Computed values

wurtzite CoO(0001) with 5.7 bridging OH per nm² (a model of cobalt's native oxide), reaction HfCl4 → HfCl3* + Cl* at a full inhibitor layer of acetic acid (bound by AcOH + OH* → C2H3O2* + H2O; 5.7 per nm²), 1.40 nm² cell, gas at 10 Pa | transition-state theory on HSE06-D3(BJ)//r²SCAN+rVV10 (remark: not checked against measurements; an unconfirmed saddle; in the adsorbed product the ligand only bridges to the surface; the product can fall back, so it assumes a further step that takes 1 s; with estimated vibrations) | lg(r_net / s⁻¹) per site, competing pathways excluded, T = 150 °C -17.3 | lg(r_net / s⁻¹) per site, competing pathways excluded, T = 250 °C -16.5 | lg(r_net / s⁻¹) per site, competing pathways excluded, T = 350 °C -15.9
atomic oxygen on the bare RuAl(110) surface, surface coverage 1.00 /nm² | r²SCAN+rVV10 | shortest bond length between an O atom of the adsorbate and an Ru atom of the surface 2.01 Å | shortest bond length between an O atom of the adsorbate and an Al atom of the surface 1.79 Å
Ta(NtBu)(NEt2)3 adsorbed on bare MgO(100), molecular adsorbate, areal density 0.57 nm⁻² | rev-vdW-DF2//r²SCAN+rVV10 (remark: not checked against measurements) | electronic adsorption energy ΔE_ads, exothermic negative -0.88 eV
IGZO in No. 10, Re_{Ga} defect, cation-ordered cell, M = 1 μB at charge +3, M = 2 μB at charge +2 | DD-r²SCAN | configuration coordinate displacement ΔQ for the +3/+2 transition 2.13 amu^½ Å | largest atomic displacement between the +3 and +2 charge states 0.08 Å
the reaction Ti(NH2)I3* → TiI3* + NH2* on N/Ti-terminated TiN(100) | harmonic transition-state theory on optB88-vdW//rev-vdW-DF2 (remark: the same calculation in rev-vdW-DF2 missed its lab check on barriers) | log10 kf(200 °C) in s⁻¹ -3.6 | log10 kf(300 °C) in s⁻¹ -0.6 | log10 kf(400 °C) in s⁻¹ 1.5 | log10(k_rev/s⁻¹) at 300 °C, per site at unit coverages 10.8
amorphous In-Ga-Zn oxide (In:Ga:Zn = 1:3:2), O atom (of a hydroxyl; neighbours Ga at 1.86 Å (which has 4 O), Ga at 1.87 Å (4 O); H at 1.046 Å; 1.05 Å from the defect) at interstitial H (charge -1; as a hydroxyl; nearest metals Ga at 2.4 Å, Ga at 2.4 Å, In at 2.6 Å, In at 2.6 Å and Ga at 3.0 Å) | LAK ΔSCF on r²SCAN geometries (remark: a learned potential made the glass; it may ionize in a larger cell; metals trap two of the electrons, and in HSE06 such forms are almost never as stable as charge +1; without the cell's charged background, about 0.2 eV higher per unit of positive charge) | O 1s core-level shift (CLS) from the mean O binding energy in the pristine film 1.39 eV
amorphous mixed oxide of indium, gallium and zinc in the atomic proportions 1:2:1, O atom (bonded to 1 In and 2 Ga; 3.59 Å from the defect) at an O vacancy (charge +2; the missing O was bonded to 1 In and 2 Ga; nearest metals Ga at 2.0 Å, In at 2.4 Å, Ga at 2.6 Å, Zn at 2.6 Å and In at 3.2 Å) | LAK on r²SCAN geometries (remark: such values missed their lab check; a learned potential made the glass; includes a lasting rearrangement of the glass) | electric quadrupole coupling constant C_Q of the O-17 nucleus 5.01 MHz
alpha-aluminum oxide in No. 167, P_{Al} defect, charge -1, spin 1/2, about C3 symmetry, nucleus: Al with 6 O at 1.79 to 2.06 Å, 2.96 Å from the atom with the most spin, mean of 3 alike | PBEsol on HSE06 geometries (remark: the isotropic part lacks core polarization) | ²⁷Al isotropic hyperfine coupling constant 4.69 MHz | axial part b of the aluminum-27 hyperfine interaction (A∥ = A_iso + 2b) 0.67 MHz
bare Mo(110), reaction Mo(PhEt)2 → Mo(PhEt)* + PhEt* (Mo(PhEt)2 = bis(ethylbenzene)molybdenum) at a full inhibitor layer of aniline (bound by aniline → C6H6N* + ½ H2; 2.6 per nm²), 1.54 nm² cell, gas at 10 Pa | transition-state theory on r²SCAN+rVV10 (remark: not checked against measurements; from a constrained structure, not a true saddle; its electronic state is in doubt; the inhibitors move aside, over an unknown barrier; with estimated vibrations) | log10 of the forward prefactor in s⁻¹ at 250 °C, with the adsorbed state as the initial state 13.7 | log10 of the forward rate constant from the adsorbed state (s⁻¹) at 250 °C -47.7
methyl-functionalized amorphous SiO₂ (model of SiOCH) with 2.8 Si-CH₃/nm² and 1.4 OH/nm², ethanol adsorbed, 1.45 nm² of surface per supercell | transition-state theory on HSE06-D3(BJ)//r²SCAN+rVV10 (remark: not checked against measurements; one patch of a glass that a learned potential made; the slab may have a lower form) | activation energy for molecular desorption from the Arrhenius equation at 250 °C 0.66 eV | log10 of the first-order rate constant for molecular desorption in s⁻¹ at 150 °C 8.6 | log10 of the first-order rate constant for molecular desorption in s⁻¹ at 250 °C 10.1 | log10 of the first-order rate constant for molecular desorption in s⁻¹ at 350 °C 11.1 | log10 of the first-order rate constant for molecular desorption in s⁻¹ at 450 °C 11.8
the aqueous oxidation of the Si-H bond of SiH-H on an edge of a ten-atom cage cut from silicon and capped with H, as on a (100) face (a cluster model of silicon) by HO2⁻, 3 further explicit waters, etchant at 1 mol/L, multistep oxidation | ωB97M-V/SMD//B3LYP-D4 (remark: this method missed its lab check; probably too high, as this functional overestimates saddles with a long O-O bond) | electronic energy of the second transition state relative to the separated reactants (H-O forms, Si-H breaks, O-O breaks and H transfer) 24.1 kJ/mol
O adsorbed on clean Cu(111), coverage 9.1 nm⁻², removal of one surface atom as CuO(g), periodic surface cell, 0.66 nm² in area | rev-vdW-DF2//r²SCAN+rVV10 (remark: not checked against measurements; a rebuilt layer, which a real surface needn't reach; an upper bound) | ΔE_removal at the most favorable site found, with any ligands drawn from the surface 4.77 eV